Calculated properties

[rev-vdW-DF2//r²SCAN+rVV10] amorphous HfO2 with 6.7 OH per nm², reaction O-H* + HfCp(OMe)3 → O-Hf(C5H5)(OMe)2* + MeOH (HfCp(OMe)3 = (cyclopentadienyl)trimethoxohafnium) at a full inhibitor layer of bis(dimethylamino)dimethylsilane (bound by SiMe2(NMe2)2 + H* → SiC4H12N* + C2H7N; 1.7 per nm²), less one molecule per cell,, 1.19 nm² cell (remark: not checked against measurements; one patch of a glass that a learned potential made): energy of the transition state with respect to the separated reactants = -1.11 eV, barrier height measured from the adsorbed state = 0.43 eV, change in transition-state energy due to the inhibitor (inhibited − uninhibited, most favorable site on each) = 0.38 eV, ΔEr for forming the adsorbed products from the non-interacting reactants = -1.15 eV, overall reaction energy, separated reactants to separated products = -1.12 eV
[rev-vdW-DF2//r²SCAN+rVV10] pristine Mo(110), reaction Mo(NtBu)2(NMe2)2 → Mo(NtBu)(NMe2)2* + NtBu* (Mo(NtBu)2(NMe2)2 = bis(tert-butylimido)bis(dimethylamido)molybdenum) at a full inhibitor layer of (dimethylamino)trimethylsilane (bound by SiMe3(NMe2) → SiC5H14N* + ½ H2; 2.0 per nm²), surface cell area 1.54 nm² (remark: not checked against measurements; from a constrained structure, not a true saddle; its electronic state is in doubt; the inhibitors move aside, over an unknown barrier): energy of the transition state with respect to the separated reactants = 3.64 eV, barrier height measured from the adsorbed state = 4.72 eV, change in transition-state energy due to the inhibitor (inhibited − uninhibited, most favorable site on each) = 7.84 eV